First-principles data

Calculations on Al2Bi2Ag2S3Cl8 [P-62c] with r²SCAN+rVV10 (remark: without LO-TO splitting) yield a highest zone-center phonon frequency of 564 cm-1.